DFT results

* TiTa2Mo (Fm-3m): PBEsol calculated bandgap 0.00 eV
* MnRh5Cu2 (I4/mmm), +0.8% biaxial strain in the (100) plane: HSE06 calculated bandgap 0.00 eV
* La2Fe2CoPtB4 (C222): HSE06 calculated bandgap 0.00 eV
* TaIrCo4 (F-43m), -1.5% biaxial strain in the (001) plane: HSE06 calculated bandgap 0.00 eV
* B2 nitinol: GW (G0W0@PBEsol) calculated bandgap 0.00 eV; vs observed: band gap 0 eV (austenite, metallic, no gap)
* MnCoF6 (R-3): HSE06 (remark: not the ground state) calculated bandgap 2.65 eV
* Na2ZnMnCl6 (R3), on the lattice of Na2CdMnCl6: HSE06 calculated bandgap 3.97 eV
* Ti4AgAl5 (P4/mmm): HSE06 calculated bandgap 0.00 eV
* Fe4Ir3Ni (I4/mmm): PBEsol (remark: not the ground state) calculated bandgap 0.00 eV
* CrAgTe4 (P2/m): PBEsol+DMFT calculated bandgap 0.00 eV
* In2Al4P3Bi3 (P3m1): HSE06 (remark: doubtful) calculated bandgap 0.25 eV
* NiAs-type IrSn, at a pressure of 6 GPa: sX-LDA calculated bandgap 0.00 eV